DFT results

Formula & Symmetry & System & Method & Result \\
\hline
trigonal Al$_{3}$Fe$_{8}$Nb & P3m1 & Cd dopant on an Al site (next to 3 Al, 12 Fe and 1 Nb), 1 in 9 & DFT (PBEsol) & average DOS within approximately ±0.4 eV of the Fermi level 1.000 states/eV per atom; spin polarisation of the electronic states near the Fermi level 2.17 %; total spin moment per cell 31.52 μB; largest local magnetic moment (spin contribution) 1.618 μB \\
SrFe2PAs & I4mm & Pb substituting for As, 1 in 5 & DFT (r2SCAN) & average DOS within approximately ±0.4 eV of the Fermi level 0.683 states/eV per atom \\
Ba4Au5Ge3 & Cm & neutral Ge vacancy (next to 3 Au), 36-atom cell & TM & average DOS within approximately ±0.4 eV of the Fermi level 0.439 states/eV per atom \\
Mn5Si3-type Zr$_{5}$Si$_{3}$ & - & Sn dopant on a Si site, 1 in 12 & r2SCAN+rVV10+SOC & average DOS within approximately ±0.4 eV of the Fermi level 0.496 states/eV per atom \\
Ru8PbB9 & R3m & far pair & hybrid DFT (HSE06) & average DOS within approximately ±0.4 eV of the Fermi level 0.218 states/eV per atom \\
trigonal In$_{2}$PtMg$_{6}$ & P31m & Zn dopant on a Pt site, 1 in 6 & DFT (r2SCAN) & average DOS within approximately ±0.4 eV of the Fermi level 0.337 states/eV per atom \\
Zr2Pt9Sn & P4/mmm & neutral Pt vacancy (site 2 of 4), 24-atom cell & hybrid DFT (HSE06) & average DOS within approximately ±0.4 eV of the Fermi level 0.160 states/eV per atom \\
tetragonal RhY$_{2}$Mg & P4/mmm & In dopant on a Mg site, 1 in 8 & hybrid DFT (HSE06) & average DOS within approximately ±0.4 eV of the Fermi level 0.563 states/eV per atom \\
tetragonal AgZr$_{2}$S$_{4}$ & I4$_{1}$/amd & Sc dopant on a Zr site, 1 in 8 & AM05 & average DOS within approximately ±0.4 eV of the Fermi level 0.346 states/eV per atom \\
NbRh3 & Pm-3m & Ca substituting for Nb, 25% Ca & AM05 & average DOS within approximately ±0.4 eV of the Fermi level 0.857 states/eV per atom \\
tetragonal CrNbN & P4/nmm & - & optB88-vdW & average DOS within approximately ±0.4 eV of the Fermi level 0.403 states/eV per atom \\
BaRh2Zn2 & I4/mmm & Sr substituting for Ba, 1 in 5 & DFT (r2SCAN) & average DOS within approximately ±0.4 eV of the Fermi level 0.486 states/eV per atom \\